Relaxed structures from a DFT study of the reaction Si-CH3 + H2S → Si-SH + CH4 of one molecule with one Si-CH3 bond in hydrogenated amorphous silicon carbide (SiC:H) with 42% H (modelled as Si40C44H60)

They can include metastable forms, forms that only their symmetry keeps from distorting, and reference structures, such as a clean host or a free molecule. Many lattices were held, and may come from another functional. Learned potentials proposed many of the starting structures, and made any amorphous part.

A cell of the film with the gas or its products, at a minimum along the reaction's path (44 C, 62 H, 1 S and 40 Si atoms), relaxed in r2SCAN+rVV10:
147
Lattice="11.5108 0.0147 0.3365 0.017 11.3964 0.351 0.337 0.3487 11.2962" pbc="T T T"
H 0.599 6.434 0.333
C 2.753 0.732 0.356
H 7.364 1.224 0.41
Si 1.004 1.406 0.52
H 2.682 4.224 0.549
H 10.453 3.642 0.593
C 3.689 3.797 0.616
H 8.82 6.175 0.647
H 6.548 8.012 0.573
C 7.949 0.467 0.98
Si 10.273 8.032 1.02
C 11.058 0.257 1.073
H 5.276 10.117 1.155
Si 9.541 1.418 1.323
H 6.784 5.402 1.49
C 9.345 6.528 1.545
H 3.962 3.733 1.675
H 10.082 5.746 1.786
Si 1.62 8.873 1.759
C 0.932 2.463 2.081
H 1.638 3.302 2.115
C 5.178 10.479 2.186
Si 6.649 0.137 2.338
H 1.849 5.667 2.283
H 4.648 6.658 2.334
Si 3.494 11.392 2.313
H 6.643 8.436 2.423
H 6.126 1.529 2.544
H 7.688 4.256 2.475
C 7.079 5.17 2.524
C 11.17 8.851 2.494
H 11.447 2.906 2.569
H 9.56 1.887 2.741
Si 2.257 7.011 2.769
H 8.229 8.963 2.844
Si 10.956 10.626 2.936
Si 8.218 6.612 2.99
C 2.694 9.829 2.983
H 3.698 2.224 3.145
H 6.17 4.939 3.074
C 4.126 7.164 3.161
C 7.413 8.295 3.188
C 3.278 1.23 3.336
Si 4.364 9.083 3.264
H 9.574 10.786 3.441
Si 1.429 1.425 3.615
H 11.367 4.964 3.857
C 0.577 11.125 4.083
H 3.775 0.841 4.232
C 1.175 7.69 4.249
Si 10.818 8.052 4.261
H 4.058 4.764 4.354
H 1.837 5.032 4.371
C 7.224 10.996 4.415
C 9.325 6.614 4.503
Si 1.745 9.653 4.554
H 8.259 11.31 4.554
H 6.6 0.214 4.747
H 0.592 3.393 4.711
Si 4.458 6.155 4.747
H 8.525 3.672 4.782
Si 6.863 9.184 4.778
H 6.41 4.75 4.992
Si 10.416 5.221 4.979
C 5.015 9.232 5.002
H 9.726 0.397 5.135
C 1.177 2.569 5.131
H 9.993 2.735 5.058
H 2.177 3.005 5.278
C 9.466 3.649 5.348
Si 1.545 6.174 5.263
C 6.22 5.736 5.432
H 4.75 8.265 5.461
C 10.533 9.126 5.825
Si 10.946 11.003 5.824
H 4.463 0.318 5.874
Si 7.928 6.553 5.855
C 3.146 6.575 6.128
C 7.512 8.292 6.328
Si 4.342 10.241 6.415
H 5.915 5.485 6.461
C 11.43 5.895 6.463
C 2.462 9.782 6.451
H 8.207 11.456 6.587
Si 0.528 2.095 6.845
H 3.377 5.839 6.916
Si 11.348 7.761 7.042
Si 9.018 9.127 6.95
C 11.483 0.309 7.124
Si 2.275 8.01 7.069
Si 9.13 3.746 7.176
C 8.393 5.507 7.424
C 8.419 10.873 7.487
H 8.075 2.776 7.579
H 5.338 7.119 7.579
H 1.663 4.564 7.784
H 7.377 5.226 7.756
Si 6.33 8.198 7.788
C 5.442 9.831 7.926
Si 1.472 10.743 7.915
H 3.73 0.378 7.984
H 6.332 1.024 8.003
Si 11.72 4.898 8.008
C 10.741 3.313 8.079
C 9.961 8.065 8.28
C 2.786 0.269 8.533
H 4.454 2.832 8.497
Si 6.83 11.014 8.486
Si 9.918 11.374 8.483
Si 2.113 2.023 8.641
Si 8.832 6.711 8.803
H 4.806 9.796 8.822
C 2.669 7.754 8.877
H 2.509 6.681 9.061
H 3.736 7.933 9.057
C 3.611 3.017 9.176
H 3.435 4.1 9.189
H 11.457 5.75 9.192
C 7.281 7.623 9.334
Si 10.358 9.407 9.507
C 0.593 10.021 9.471
C 9.875 0.861 9.742
H 6.6 6.891 9.8
Si 10.626 2.583 9.852
C 0.859 1.989 9.992
S 6.961 3.79 10.009
H 7.952 4.703 9.996
H 9.335 5.949 9.988
Si 1.641 8.661 10.154
C 7.189 10.625 10.263
H 11.439 6.949 10.543
H 4.743 11.005 10.52
Si 7.653 8.866 10.697
Si 3.29 11.158 10.662
H 6.331 10.995 10.826
Si 11.538 11.664 10.834
H 5.493 1.991 10.977
Si 4.101 2.53 10.956
C 0.454 7.52 10.973
Si 8.736 11.2 11.114
C 9.445 9.371 11.169
H 6.828 3.905 11.341
H 4.703 4.858 11.426
C 2.725 9.514 11.366
C 10.033 3.304 11.487
H 9.078 3.827 11.504
H 3.656 8.937 11.525

A cell of the film with the gas or its products, at a minimum along the reaction's path (44 C, 62 H, 1 S and 40 Si atoms), relaxed in r2SCAN+rVV10:
147
Lattice="11.5108 0.0147 0.3365 0.017 11.3964 0.351 0.337 0.3487 11.2962" pbc="T T T"
C 2.837 0.633 0.335
H 0.644 6.363 0.32
H 7.381 1.123 0.434
H 5.14 6 0.382
Si 1.079 1.337 0.492
H 10.176 3.701 0.505
H 6.652 7.943 0.592
H 8.881 6.083 0.669
C 7.993 0.372 0.984
S 4.704 3.369 0.973
Si 10.315 7.962 1.019
C 11.11 0.208 1.06
H 3.573 4.087 1.096
H 5.334 10.013 1.166
Si 9.569 1.364 1.293
H 6.958 5.17 1.513
C 9.401 6.457 1.561
H 10.155 5.692 1.807
Si 1.635 8.794 1.762
C 1.035 2.406 2.04
H 1.785 3.21 2.068
C 5.231 10.382 2.194
H 1.911 5.583 2.259
Si 3.551 11.3 2.314
H 4.693 6.571 2.361
H 11.568 2.899 2.505
H 6.642 8.287 2.45
C 11.199 8.787 2.497
H 6.2 1.41 2.595
C 7.178 5.05 2.582
H 9.614 1.873 2.696
H 7.767 4.125 2.653
Si 6.726 11.423 2.711
Si 2.296 6.933 2.766
H 8.22 8.871 2.815
Si 10.993 10.569 2.923
Si 8.274 6.52 3.008
C 2.735 9.742 2.972
H 6.23 4.875 3.082
H 3.783 2.101 3.17
C 4.16 7.078 3.177
C 7.437 8.186 3.196
C 3.324 1.122 3.347
Si 4.404 8.993 3.272
H 9.614 10.746 3.421
Si 1.482 1.355 3.596
H 11.384 4.85 3.869
C 0.615 11.061 4.067
H 3.787 0.698 4.246
C 1.209 7.616 4.241
Si 10.85 7.981 4.264
H 4.092 4.68 4.372
H 1.872 4.964 4.355
C 7.286 10.877 4.43
C 9.37 6.535 4.523
Si 1.784 9.59 4.541
H 8.326 11.175 4.565
H 0.607 3.311 4.686
H 8.534 3.599 4.819
Si 4.492 6.071 4.763
Si 6.902 9.077 4.79
H 6.436 4.662 5.011
Si 10.444 5.131 4.996
C 5.054 9.142 5.009
H 9.767 0.332 5.133
C 1.215 2.504 5.105
H 9.997 2.649 5.078
H 6.69 11.504 5.11
H 2.207 2.963 5.239
Si 1.58 6.1 5.255
C 9.478 3.564 5.38
C 6.254 5.65 5.45
H 4.777 8.181 5.471
C 10.567 9.06 5.82
Si 10.989 10.936 5.814
H 4.527 0.233 5.883
Si 7.966 6.46 5.876
C 3.175 6.505 6.129
C 7.551 8.198 6.342
C 2.502 9.722 6.437
Si 4.39 10.157 6.417
H 5.95 5.404 6.481
C 11.471 5.817 6.461
H 8.244 11.366 6.581
Si 0.583 2.031 6.826
H 3.396 5.781 6.93
Si 11.386 7.688 7.027
Si 2.286 7.951 7.037
Si 9.059 9.041 6.953
C 11.531 0.248 7.113
Si 9.17 3.669 7.212
C 8.434 5.421 7.452
C 8.462 10.79 7.483
H 5.388 7.022 7.622
H 8.131 2.71 7.69
Si 0.267 4.81 7.666
H 1.721 4.489 7.756
H 7.429 5.136 7.816
Si 6.382 8.106 7.808
C 5.487 9.738 7.93
Si 1.522 10.685 7.902
H 3.793 0.308 7.978
H 6.369 0.933 7.993
C 10.804 3.238 8.068
C 10.017 7.979 8.277
Si 6.874 10.926 8.484
Si 9.964 11.297 8.469
Si 2.166 1.97 8.639
H 4.377 3.264 8.604
Si 8.901 6.616 8.827
C 2.677 7.715 8.837
H 4.855 9.718 8.829
C 2.862 11.613 8.878
H 2.578 6.637 9.03
H 3.737 7.943 8.972
H 11.53 5.67 9.194
C 3.553 3.076 9.306
C 7.362 7.546 9.339
Si 10.411 9.333 9.49
C 0.638 9.962 9.455
H 3.114 4.048 9.57
C 9.917 0.782 9.727
Si 10.673 2.502 9.826
H 6.71 6.803 9.815
C 0.904 1.914 9.978
H 9.385 5.85 10.009
H 4.723 5.976 10.114
Si 1.659 8.587 10.136
C 7.236 10.543 10.26
H 5.579 1.632 10.505
H 11.453 6.863 10.55
H 4.762 10.794 10.511
Si 3.322 11.047 10.648
H 4.853 7.666 10.665
Si 7.723 8.788 10.698
H 6.376 10.902 10.827
Si 11.58 11.591 10.824
Si 4.293 2.289 10.867
C 4.692 6.637 10.982
C 0.484 7.442 10.961
Si 8.785 11.121 11.107
C 9.508 9.304 11.157
H 8.892 3.56 11.279
C 9.93 3.216 11.391
C 2.709 9.444 11.369
H 3.714 6.549 11.461
H 3.643 8.895 11.565

A cell of the film after the reaction, with the volatile product taken out (43 C, 58 H, 1 S and 40 Si atoms), relaxed in r2SCAN+rVV10:
142
Lattice="11.5108 0.0147 0.3365 0.017 11.3964 0.351 0.337 0.3487 11.2962" pbc="T T T"
C 2.848 0.671 0.344
H 0.656 6.354 0.343
H 7.397 1.112 0.428
H 3.054 4.398 0.434
Si 1.078 1.345 0.506
H 10.179 3.692 0.509
H 6.607 7.931 0.596
H 8.906 6.066 0.68
S 4.221 3.83 0.788
C 8.001 0.363 0.988
Si 10.327 7.951 1.034
C 11.121 0.201 1.07
H 5.332 10.02 1.166
Si 9.574 1.354 1.3
H 6.908 5.22 1.505
C 9.417 6.444 1.575
H 10.169 5.682 1.834
Si 1.665 8.798 1.768
C 1.015 2.405 2.059
H 1.756 3.215 2.089
C 5.233 10.385 2.195
H 1.887 5.591 2.276
H 4.693 6.566 2.343
Si 3.558 11.312 2.32
H 6.678 8.317 2.446
H 11.539 2.879 2.531
C 11.216 8.784 2.504
H 6.187 1.425 2.556
H 7.778 4.139 2.575
C 7.168 5.053 2.559
H 9.611 1.861 2.703
Si 6.724 11.431 2.705
Si 2.3 6.931 2.774
H 8.261 8.867 2.844
Si 11.007 10.564 2.935
Si 8.275 6.514 3.011
C 2.745 9.751 2.987
H 3.745 2.153 3.106
H 6.239 4.842 3.082
C 4.169 7.076 3.168
C 7.458 8.193 3.203
C 3.334 1.16 3.33
Si 4.412 8.993 3.272
H 9.626 10.739 3.434
Si 1.485 1.354 3.604
H 11.39 4.845 3.884
C 0.626 11.053 4.084
H 3.833 0.786 4.231
C 1.22 7.611 4.253
Si 10.862 7.973 4.277
H 4.097 4.675 4.37
H 1.876 4.958 4.365
C 7.28 10.892 4.429
C 9.372 6.526 4.531
Si 1.793 9.577 4.557
H 8.316 11.2 4.568
H 0.614 3.305 4.699
H 8.54 3.595 4.82
Si 4.501 6.064 4.755
Si 6.91 9.083 4.793
H 6.448 4.661 5.004
Si 10.448 5.125 5.008
C 5.062 9.139 5.01
H 9.773 0.312 5.146
C 1.218 2.495 5.118
H 10 2.643 5.087
H 6.676 11.513 5.111
H 2.21 2.952 5.258
Si 1.587 6.093 5.267
C 9.479 3.558 5.387
C 6.26 5.646 5.447
H 4.791 8.174 5.47
C 10.58 9.045 5.843
Si 10.997 10.921 5.828
H 4.514 0.229 5.876
Si 7.967 6.457 5.882
C 3.187 6.49 6.136
C 7.555 8.198 6.348
Si 4.392 10.152 6.42
H 5.951 5.394 6.475
C 11.479 5.807 6.476
C 2.511 9.698 6.456
H 8.255 11.357 6.594
Si 0.58 2.015 6.833
H 3.416 5.754 6.923
Si 9.063 9.03 6.969
C 11.537 0.229 7.126
Si 11.389 7.67 7.06
Si 2.32 7.927 7.075
Si 9.165 3.659 7.218
C 8.424 5.411 7.459
C 8.468 10.78 7.498
H 5.379 7.029 7.594
H 8.126 2.698 7.692
Si 0.257 4.799 7.685
H 1.712 4.491 7.811
H 7.416 5.117 7.809
Si 6.374 8.105 7.806
C 5.488 9.741 7.934
Si 1.524 10.662 7.915
H 3.784 0.298 7.978
H 6.379 0.931 8.016
C 10.8 3.223 8.073
C 9.999 7.958 8.299
H 4.484 2.907 8.484
Si 6.879 10.92 8.496
Si 9.973 11.278 8.483
Si 2.167 1.949 8.632
Si 8.868 6.599 8.847
H 4.85 9.711 8.829
C 2.719 7.672 8.884
C 2.858 11.592 8.883
H 2.55 6.599 9.064
H 3.787 7.841 9.063
C 3.643 2.981 9.189
H 11.486 5.655 9.209
H 3.386 4.044 9.275
C 7.317 7.529 9.356
Si 10.412 9.311 9.51
C 0.648 9.938 9.473
C 9.931 0.764 9.741
Si 10.677 2.49 9.833
H 6.633 6.806 9.835
C 0.914 1.918 9.985
H 9.348 5.834 10.031
Si 1.694 8.582 10.161
C 7.242 10.534 10.272
H 4.798 10.896 10.507
H 11.492 6.871 10.556
Si 7.703 8.774 10.712
Si 3.349 11.075 10.656
H 5.645 1.864 10.805
H 6.389 10.905 10.841
Si 11.595 11.583 10.836
Si 4.255 2.397 10.893
C 0.509 7.442 10.984
Si 8.794 11.102 11.119
C 9.5 9.28 11.174
H 8.896 3.547 11.285
C 9.934 3.204 11.398
C 2.772 9.443 11.374
H 3.705 8.871 11.541

A cell of the film after the reaction, with the volatile product taken out (43 C, 58 H, 1 S and 40 Si atoms), relaxed in r2SCAN+rVV10:
142
Lattice="11.5108 0.0147 0.3365 0.017 11.3964 0.351 0.337 0.3487 11.2962" pbc="T T T"
C 2.847 0.671 0.344
H 0.656 6.354 0.342
H 7.396 1.111 0.427
Si 1.077 1.345 0.505
H 10.177 3.692 0.508
H 3.024 4.371 0.493
H 6.607 7.929 0.595
H 8.907 6.066 0.678
S 4.222 3.834 0.789
C 8 0.362 0.987
Si 10.327 7.951 1.032
C 11.119 0.201 1.07
H 5.332 10.018 1.165
Si 9.573 1.354 1.299
H 6.921 5.209 1.499
C 9.418 6.443 1.574
H 10.169 5.681 1.832
Si 1.665 8.798 1.767
C 1.015 2.405 2.058
H 1.757 3.214 2.09
C 5.233 10.385 2.194
H 1.885 5.591 2.274
H 4.693 6.566 2.342
Si 3.558 11.312 2.319
H 6.672 8.31 2.446
H 11.54 2.88 2.531
C 11.215 8.784 2.502
H 6.186 1.425 2.556
H 7.767 4.134 2.594
C 7.166 5.054 2.559
H 9.61 1.861 2.703
Si 6.723 11.43 2.704
Si 2.3 6.931 2.772
H 8.254 8.868 2.836
Si 11.006 10.563 2.934
Si 8.274 6.513 3.009
C 2.745 9.751 2.986
H 3.746 2.152 3.107
H 6.228 4.857 3.072
C 4.168 7.075 3.167
C 7.455 8.191 3.201
C 3.334 1.159 3.33
Si 4.411 8.992 3.272
H 9.625 10.738 3.433
Si 1.485 1.354 3.603
H 11.389 4.844 3.882
C 0.625 11.053 4.083
H 3.832 0.784 4.232
C 1.22 7.61 4.252
Si 10.862 7.972 4.276
H 4.095 4.675 4.369
H 1.875 4.958 4.363
C 7.279 10.891 4.428
C 9.37 6.526 4.53
Si 1.792 9.576 4.556
H 8.316 11.199 4.567
H 0.612 3.304 4.699
H 8.539 3.593 4.819
Si 4.5 6.063 4.755
Si 6.91 9.082 4.792
H 6.448 4.661 4.997
Si 10.447 5.124 5.006
C 5.061 9.138 5.01
H 9.772 0.312 5.145
C 1.218 2.495 5.117
H 9.999 2.642 5.085
H 6.676 11.511 5.11
H 2.209 2.953 5.257
Si 1.586 6.092 5.265
C 9.479 3.557 5.385
C 6.26 5.645 5.444
H 4.791 8.173 5.469
C 10.579 9.044 5.841
Si 10.996 10.92 5.827
H 4.514 0.228 5.876
Si 7.966 6.455 5.88
C 3.186 6.489 6.135
C 7.555 8.197 6.346
Si 4.391 10.151 6.419
H 5.951 5.388 6.471
C 11.477 5.807 6.473
C 2.51 9.697 6.455
H 8.254 11.356 6.593
Si 0.579 2.014 6.832
H 3.414 5.752 6.922
Si 9.062 9.03 6.968
C 11.536 0.228 7.125
Si 11.388 7.669 7.058
Si 2.319 7.925 7.075
Si 9.164 3.658 7.216
C 8.423 5.41 7.458
C 8.467 10.78 7.496
H 5.379 7.028 7.591
H 8.125 2.697 7.69
Si 0.256 4.798 7.682
H 1.711 4.489 7.803
H 7.416 5.116 7.808
Si 6.373 8.104 7.805
C 5.488 9.74 7.933
Si 1.524 10.662 7.914
H 3.784 0.298 7.976
H 6.378 0.93 8.015
C 10.799 3.223 8.072
C 9.999 7.958 8.298
H 4.478 2.924 8.487
Si 6.879 10.919 8.495
Si 9.972 11.277 8.482
Si 2.165 1.949 8.63
Si 8.868 6.598 8.846
H 4.85 9.71 8.828
C 2.72 7.673 8.884
C 2.857 11.593 8.881
H 2.559 6.6 9.068
H 3.788 7.849 9.06
C 3.637 2.986 9.191
H 11.489 5.655 9.207
H 3.37 4.046 9.283
C 7.317 7.528 9.355
Si 10.412 9.311 9.509
C 0.647 9.938 9.472
C 9.929 0.764 9.739
Si 10.676 2.489 9.832
H 6.633 6.806 9.834
C 0.913 1.917 9.984
H 9.348 5.832 10.03
Si 1.694 8.582 10.16
C 7.242 10.532 10.27
H 4.798 10.898 10.505
H 11.492 6.87 10.554
Si 7.703 8.772 10.71
Si 3.349 11.075 10.654
H 5.645 1.872 10.802
H 6.388 10.903 10.84
Si 11.594 11.583 10.834
Si 4.253 2.4 10.894
C 0.509 7.441 10.983
Si 8.793 11.101 11.117
C 9.5 9.279 11.173
H 8.894 3.546 11.283
C 9.932 3.204 11.396
C 2.771 9.444 11.373
H 3.704 8.871 11.54

A cell of the film with the gas or its products, at a minimum along the reaction's path (44 C, 62 H, 1 S and 40 Si atoms), relaxed in r2SCAN+rVV10:
147
Lattice="10.943 0.0954 0.0464 0.0958 11.2304 -0.11 0.0471 -0.1086 11.5707" pbc="T T T"
H 4.737 2.079 0.009
Si 9.623 3.125 0.03
H 0.736 7.338 0.028
C 7.886 3.953 0.06
Si 8.386 5.747 0.054
H 7.141 7.864 0.118
H 3.075 1.057 0.173
C 6.865 6.808 0.226
H 5.626 10.992 0.242
Si 4.016 4.324 0.382
H 10.111 9.73 0.44
C 10.909 10.469 0.566
Si 1.616 9.517 0.707
Si 3.062 6.858 0.849
C 1.391 7.674 0.837
H 2.776 3.811 1.038
H 10.587 5.954 1.116
C 4.484 8.041 1.172
C 6.994 1.794 1.481
C 9.565 5.907 1.508
H 10.712 11.056 1.473
H 6.059 1.232 1.594
Si 6.916 3.699 1.675
C 5.331 4.796 1.676
Si 5.816 6.716 1.741
H 0.34 2.847 1.806
C 10.184 2.962 1.816
H 0.91 7.397 1.777
H 8.783 10.587 1.91
H 2.978 5.918 2.004
H 9.381 6.869 1.99
S 7.702 9.806 1.975
H 2.941 11.168 1.966
C 2.536 10.173 2.19
H 7.602 1.433 2.323
H 9.83 2.057 2.325
H 4.855 4.493 2.617
Si 9.545 4.49 2.733
Si 3.872 8.962 2.659
H 10.273 8.438 2.798
H 1.865 10.298 3.05
H 7.668 7.522 3.062
C 7.777 4.194 3.311
H 7.866 9.612 3.3
H 4.692 1.036 3.385
C 6.694 7.138 3.4
H 3.148 7.848 3.373
C 10.482 8.131 3.825
H 9.355 0.124 3.879
H 7.815 3.28 3.932
H 10.476 4.765 3.868
H 10.294 7.063 3.934
C 4.992 9.622 3.949
H 4.615 5.534 4.015
H 0.614 8.191 3.958
H 0.187 10.826 3.991
H 2.172 1.396 4.137
H 5.314 2.709 4.336
H 7.553 0.462 4.431
Si 7.002 5.594 4.379
Si 5.121 0.167 4.508
C 10.146 10.967 4.52
Si 6.205 8.452 4.717
C 5.181 5.323 4.932
Si 9.648 9.25 5.047
H 2.66 3.66 5.099
C 6.799 0.595 5.213
H 9.238 5.772 5.234
H 2.472 8.997 5.333
H 2.915 6.625 5.395
H 6.827 1.649 5.495
Si 4.97 3.579 5.48
C 7.795 9.096 5.518
Si 3.881 9.468 5.485
Si 2.518 1.365 5.59
H 9.846 2.244 5.607
C 8.289 5.926 5.766
C 3.851 0.103 5.917
H 1.003 5.753 5.867
C 3.135 3.147 5.966
Si 10.176 0.876 6.095
H 0.29 4.163 6.096
Si 4.217 6.442 6.101
H 1.342 10.799 6.117
C 5.011 8.118 6.256
C 1.067 0.622 6.524
Si 7.43 10.716 6.526
C 0.818 4.973 6.614
Si 8.422 7.689 6.652
C 6.265 3.637 6.837
H 0.113 7.974 6.764
C 10.118 8.628 6.758
Si 7.939 4.536 7.063
H 6.501 2.639 7.217
Si 2.416 4.298 7.335
H 10.002 3.071 7.373
H 0.143 5.373 7.379
C 8.966 0.26 7.465
H 5.315 1.605 7.51
Si 4.538 0.375 7.601
C 3.809 5.539 7.692
C 5.993 10.372 7.826
C 9.121 3.283 7.986
H 1.381 7.089 8.012
Si 5.747 8.471 7.971
H 2.821 9.41 8.054
Si 9.939 9.966 8.124
Si 5.131 4.288 8.198
C 7.476 7.746 8.277
Si 1.392 0.625 8.35
Si 8.693 1.622 8.847
H 0.546 1.744 8.805
H 9.537 3.892 8.797
Si 7.734 5.948 8.823
C 3.237 0.845 8.938
C 1.691 7.302 9.039
C 0.534 10.412 9.029
C 2.156 3.665 9.096
Si 3.412 6.555 9.242
Si 1.898 9.147 9.226
H 1.232 3.134 9.296
Si 3.747 2.688 9.351
Si 8.201 9.135 9.438
C 6.278 4.924 9.503
C 4.856 7.756 9.507
Si 6.573 10.892 9.514
H 2.119 4.567 9.715
H 0.959 6.833 9.7
C 7.041 1.498 9.758
H 10.014 5.338 9.752
H 9.631 7.045 9.945
C 9.208 6.038 9.98
Si 6.542 3.274 10.401
Si 5.576 6.291 10.518
Si 3.483 0.03 10.64
C 9.555 1.439 10.608
Si 10.962 0.25 10.777
H 8.63 8.647 10.773
C 2.752 9.602 10.786
C 5.303 10.551 10.835
C 4.779 2.86 10.944
H 1.229 0.995 10.967
H 10.659 3.95 11.005
C 3.785 5.779 10.964
Si 4.49 8.861 11.015
Si 7.877 1.04 11.409
H 7.942 10.806 11.475

A cell of the film with the gas or its products, at a minimum along the reaction's path (44 C, 62 H, 1 S and 40 Si atoms), relaxed in r2SCAN+rVV10:
147
Lattice="10.943 0.0954 0.0464 0.0958 11.2304 -0.11 0.0471 -0.1086 11.5707" pbc="T T T"
Si 9.465 3.247 0.045
Si 8.254 5.88 0.036
C 7.739 4.091 0.051
H 7.041 8.032 0.098
H 7.781 11.016 0.075
H 2.948 1.227 0.153
C 6.754 6.976 0.198
H 5.489 11.153 0.212
Si 3.891 4.504 0.31
H 9.946 9.832 0.42
C 10.739 10.576 0.556
Si 1.461 9.65 0.678
Si 2.957 7.032 0.777
C 1.272 7.801 0.753
H 2.621 3.986 0.878
H 10.449 6.046 1.103
C 4.367 8.22 1.122
H 5.87 1.39 1.548
C 6.828 1.923 1.479
C 9.425 6.02 1.492
H 10.516 11.142 1.47
C 5.184 4.962 1.631
Si 6.751 3.839 1.657
Si 5.685 6.887 1.697
H 0.761 7.507 1.671
C 9.976 3.068 1.843
H 0.126 2.893 1.856
H 2.923 6.106 1.925
H 2.673 0.083 2.041
H 9.268 6.994 1.958
C 2.385 10.31 2.161
H 7.403 1.538 2.337
H 9.565 2.176 2.333
H 1.199 4.853 2.386
H 4.699 4.675 2.572
Si 3.755 9.131 2.613
Si 9.352 4.619 2.739
H 7.535 7.756 2.989
H 1.718 10.424 3.024
H 2.668 4.146 3.066
C 7.582 4.349 3.288
C 1.686 4.553 3.312
C 6.577 7.332 3.344
H 3.066 7.999 3.342
H 4.543 1.234 3.375
S 10.458 8.039 3.743
H 9.24 0.256 3.819
H 1.088 3.785 3.803
H 7.617 3.449 3.927
H 10.179 4.891 3.932
C 4.884 9.817 3.889
H 1.786 5.428 3.957
H 4.474 5.696 3.981
H 11.016 11.089 4.022
H 2.064 1.576 4.143
H 0.72 8.362 4.142
H 5.172 2.88 4.322
Si 6.866 5.779 4.341
H 7.422 0.57 4.384
Si 4.991 0.356 4.483
C 10.025 11.139 4.486
Si 6.101 8.648 4.651
C 5.046 5.5 4.897
Si 9.507 9.452 5.054
C 6.682 0.761 5.169
H 2.555 3.81 5.161
H 9.1 5.976 5.181
H 2.367 9.171 5.268
H 6.75 1.821 5.421
H 2.778 6.817 5.395
Si 3.778 9.641 5.437
Si 4.851 3.754 5.469
C 7.677 9.266 5.482
Si 2.403 1.533 5.596
H 9.721 2.422 5.586
C 8.155 6.097 5.732
C 3.734 0.265 5.898
H 0.831 5.949 5.928
C 3.038 3.294 6.009
Si 10.047 1.053 6.073
H 0.165 4.337 6.113
Si 4.097 6.621 6.068
H 1.212 10.967 6.109
C 4.903 8.295 6.203
C 0.936 0.792 6.512
Si 7.307 10.893 6.498
C 0.692 5.137 6.649
Si 8.297 7.853 6.621
C 9.989 8.814 6.748
C 6.157 3.804 6.81
H 10.927 8.258 6.791
Si 7.828 4.7 7.033
H 6.388 2.801 7.178
Si 2.307 4.467 7.343
C 8.837 0.431 7.442
H 9.884 3.221 7.393
H 5.196 1.767 7.496
H 10.974 5.589 7.492
Si 4.415 0.539 7.584
C 3.706 5.711 7.661
C 5.877 10.537 7.797
H 1.31 7.289 7.93
Si 5.634 8.64 7.928
C 8.992 3.437 7.989
H 2.694 9.603 8.026
Si 9.808 10.142 8.113
Si 5.022 4.454 8.173
C 7.36 7.908 8.249
Si 1.257 0.797 8.342
Si 8.564 1.77 8.85
H 0.422 1.92 8.807
H 9.397 4.05 8.802
Si 7.63 6.108 8.797
C 3.11 1.013 8.916
C 1.586 7.478 8.972
C 0.402 10.581 9.017
C 2.046 3.841 9.102
Si 3.307 6.735 9.194
Si 1.771 9.321 9.195
Si 3.631 2.853 9.325
H 1.119 3.312 9.296
Si 8.076 9.298 9.418
C 6.174 5.08 9.477
C 4.745 7.937 9.463
Si 6.44 11.05 9.49
H 0.837 6.984 9.596
H 2.018 4.736 9.731
H 9.903 5.49 9.743
C 6.92 1.628 9.767
C 9.091 6.182 9.972
H 9.512 7.192 9.965
Si 6.426 3.421 10.382
Si 5.473 6.466 10.471
Si 3.346 0.198 10.62
C 9.409 1.563 10.617
H 8.518 8.795 10.74
Si 10.817 0.379 10.787
C 2.616 9.769 10.762
C 5.166 10.718 10.805
C 4.664 3.023 10.907
C 3.687 5.959 10.9
H 1.084 1.121 10.999
H 10.519 4.063 11.034
Si 4.361 9.033 10.975
Si 7.742 1.129 11.437
H 0.69 7.369 11.49
H 4.649 2.146 11.559
